Calculated properties

Compound	Space group	Functional	Formation energy [eV/atom]
TaHf2N2	R-3m	r²SCAN+rVV10	-1.36
CsSiO6I	P312	mBEEF	-1.62